Calculated properties

Formula & Space group & Theory & Remark & Lowest optical phonon at the zone centre (negative if imaginary) [cm⁻¹] \\
\hline
Ni2Pd4Si3 & Amm2, no. 38 & MACE-MPA-0 (machine-learned potential) & - & 75.80 \\
LiNbS3 & R3c & PBE & - & 75.07 \\
Al2Ga2InSb5 & R3m, no. 160 & PBEsol & - & 28.83 \\
Cu5Zn2 & R-3m & PET-OMat-S (machine-learned potential) & - & 45.36 \\
FeMnNi2 & P4/mmm, no. 123 & MEAM (force field) & doubtful: it relaxed to a cell whose proportions differ from the given one's by over 8% & 99.21 \\
ordered Cd0.5Zn0.5Cl2 & C2/m, no. 12 & MACE-MPA-0+D3(BJ) (machine-learned potential) & - & 52.45 \\
Ge3PbSi2 & I-4m2, no. 119 & PBE & - & 43.91 \\
CoF4Na & Cmmm, no. 65 & PET-OMat-S (machine-learned potential) & - & 91.01 \\
Hf2S3Se & Cm & PBEsol+D3(BJ) & - & 59.65 \\
AlGaIn2Sb4 & Cm, no. 8 & PET-OMAD-S+D3(BJ) (machine-learned potential) & - & 31.57 \\
CGe4Si5 & R3m, no. 160 & PBEsol & - & 60.16 \\
ordered Mg0.6Zn0.4O & C2/m, no. 12 & PBEsol & - & 126.2 \\
Al2CTe & R3m, no. 160 & PET-MAD-S 1.6 (machine-learned potential) & - & 117.7 \\
HfSiTa & Fmmm, no. 69 & SevenNet-l3i5 (machine-learned potential) & - & 84.97 \\
MgCd2ZnTe4 & Cm & PBE & - & 33.50 \\
GeN4SiSn & P21/m, no. 11 & r2SCAN+D3(BJ) & - & 91.38 \\
ordered Hf0.5Zr0.5N & P-6m2, no. 187 & PBEsol & - & 162.5 \\
IrO4Ti & Cmmm, no. 65 & SevenNet-0 (machine-learned potential) & - & -142.2 \\
Sb4S3SeTe2 & Pm & PET-OMat-S+D3(BJ) (machine-learned potential) & - & 33.65 \\
In4P2AsSb & Cm & PBE & - & 39.27 \\
ordered InP0.5Sb0.5 & R-3m, no. 166 & SevenNet-l3i5 (machine-learned potential) & - & 47.10 \\
ZrWC & P3m1 & PBEsol & - & 132.5 \\
CNZr3 & R-3, no. 148 & PET-OMat-S (machine-learned potential) & - & 146.5 \\
HfN6Zr5 & C2/m, no. 12 & PBEsol & - & 126.5 \\
Mn2NiPd & P4/mmm, no. 123 & PET-OMat-S (machine-learned potential) & - & 124.3 \\
AuCoGe2 & Pmn21, no. 31 & MACE-MPA-0 (machine-learned potential) & - & 41.45 \\
AlGa5As6 & Cm & PET-OMat-S (machine-learned potential) & - & 58.07 \\
AgAu3In & P3m1, no. 156 & PBE & - & 44.08 \\
ordered Li2S0.5Se0.5 & R-3m, no. 166 & PBE & - & 111.3 \\
MoSi6W2 & C222, no. 21 & PET-OMAD-S+D3(BJ) (machine-learned potential) & - & 151.4 \\
CMo2Si & Pmn21, no. 31 & SevenNet-0 (machine-learned potential) & - & 64.56 \\
F4MgNi & Cmmm, no. 65 & MACE-MPA-0 (machine-learned potential) & - & 82.52 \\